Calculated properties

Crystal & Symmetry & System & Functional & Remark & Ionization energy [eV] & experimental value \\
\hline
PtSnS$_{2}$Se$_{2}$ & P2/m, monoclinic & isolated sheet, 1 layer & rev-vdW-DF2 & - & 5.63 & - \\
AlIn$_{2}$NP$_{2}$ & P3m1, trigonal & (11-20) face, 3.8 Å film & DFT-PBEsol & - & 5.62 & - \\
AlIn$_{2}$Sb$_{2}$As & Imm2, orthorhombic & (100) face, 4.4 Å film & DFT-PBEsol & - & 5.01 & - \\
SnSSe & - & neutral Sn vacancy (next to 4 S and 2 Se) in a sheet, 27-atom cell & RPBE & doubtful & 6.12 & - \\
Nb$_{2}$O$_{5}$ & Pmmn, orthorhombic & (010) face, 6.4 Å film & DFT-r2SCAN & - & 6.09 & Nb2O5 (phase not stated): ionisation energy 7.79 eV \\
ZrNCl & - & Br substituting for Cl in a sheet, 1 in 8 & DFT-r2SCAN & - & 6.68 & - \\
SnTi$_{2}$S$_{3}$Se$_{3}$ & - & isolated sheet & DFT-r2SCAN & doubtful & 5.87 & - \\
zinc-blende ZnO & - & (110) face, 8.2 Å film & DFT (LDA) & - & 6.39 & ZnO (P63mc): ionisation energy 7.7 eV (hole-blocking layer, quoted as HOMO level) \\
2H-SiC & - & (11-20) face, 7.7 Å film, hydrogen-capped & BLYP+D3 & - & 5.03 & - \\
CaAsTe$_{3}$ & R-3, rhombohedral & isolated sheet, 2 layers & r2SCAN+D4 & - & 5.95 & - \\
BiSbSTe$_{2}$ & R3m, rhombohedral & isolated sheet, 2 layers & DFT (LDA) & doubtful & 5.15 & - \\
Al$_{5}$GaN$_{6}$ & - & (10-10)-oriented slab, about 9 Å thick ({11-20} on the underlying hexagonal axes) & rSCAN & - & 6.14 & - \\
PbBr$_{2}$ & P-3m1, trigonal & isolated sheet, 3 layers & DFT-PBE & - & 6.84 & - \\
Mo3TlTe3 & P63/m & (0001) surface, 9.1 Å film & DFT-PBEsol & - & 4.54 & - \\
InScO$_{3}$ & R3c, rhombohedral & (11-20) face, 8.1 Å film & DFT-PBEsol & - & 6.61 & - \\
Cs2PtI6 & Fm-3m & (111) surface, 13.0 Å film & HSE06@PBE & - & 6.02 & - \\